First-principles data

- Se (10-10) (P3<sub>1</sub>21) on As<sub>2</sub>O<sub>5</sub> (101) (P2<sub>1</sub>2<sub>1</sub>2<sub>1</sub>): r²SCAN+rVV10 work of separation 0.467 J/m², shortest distance across 1.73 Å, interface dipole -1.33 eV
- CaCl<sub>2</sub> (010) (Pnnm) on BN (0001) (P6<sub>3</sub>/mmc): r²SCAN+rVV10 work of separation 0.165 J/m², shortest distance across 3.38 Å, interface dipole 0.249 eV
- FeNi<sub>3</sub> (100) (Pm-3m) on KI (100) (Fm-3m): r²SCAN+rVV10 (remark: this method failed a lab check: work of separation) work of separation 0.623 J/m²
- CaO (100) (Fm-3m) on HfO<sub>2</sub> (10-1) (P2<sub>1</sub>/c), coincidence cell 2: r²SCAN+rVV10 work of separation 1.51 J/m², shortest distance across 2.08 Å, interface dipole -2.05 eV
- P63mc BeO(10-10) on Pnma CsPbBr3(010): r²SCAN+rVV10 work of separation 0.608 J/m², shortest distance across 2.46 Å, interface dipole -0.605 eV
- interface between Ta (110) and rock salt-structured KBr (110): r²SCAN+rVV10 (remark: this method failed a lab check: a work of adhesion's change between two substrates) work of separation 0.560 J/m², work of adhesion (at most twice the metal's surface energy) 0.561 J/m², contact angle 143 degrees
- Mg (0001) (P6<sub>3</sub>/mmc) on SrPd<sub>5</sub> (0001) (P6/mmm): r²SCAN+rVV10 work of separation 3.80 J/m², shortest distance across 2.63 Å, contact potential -1.25 eV
- ZnS (110) (F-43m) on TeO<sub>3</sub> (01-12) (R-3c): r²SCAN+rVV10 work of separation 1.18 J/m², shortest distance across 1.90 Å, interface dipole -2.34 eV
- BN (0001) (P6<sub>3</sub>/mmc) on Ca<sub>2</sub>ZnN<sub>2</sub> (001) (I4/mmm), coincidence cell 2: r²SCAN+rVV10 work of separation 0.381 J/m², shortest distance across 2.93 Å, interface dipole -0.0622 eV
- PbF<sub>2</sub> (111) (Fm-3m) on ScTaO<sub>4</sub> (010) (P2/c), coincidence cell 3: r²SCAN+rVV10 work of separation 1.05 J/m², shortest distance across 2.00 Å, interface dipole -0.371 eV
- TiO<sub>2</sub> (112) (I4<sub>1</sub>/amd) on HfO<sub>2</sub> (100) (P4<sub>2</sub>/nmc): r²SCAN+rVV10 work of separation 1.29 J/m², shortest distance across 1.73 Å, interface dipole 0.939 eV
- TiW (100) (Fd-3m) [bcc (100)] on CdF<sub>2</sub> (111) (Fm-3m), coincidence cell 2: r²SCAN+rVV10 (remark: this method failed a lab check: work of separation) work of separation 1.86 J/m²